Computed values

Within TASK, orthorhombic Na2Pt3O4 (Immm) is found to have a calculated direct gap E_g,dir of 0.853 eV.

tetragonal NaCdAsO4 (I-4) was studied in r²SCAN, where its calculated direct gap E_g,dir equals 3.251 eV.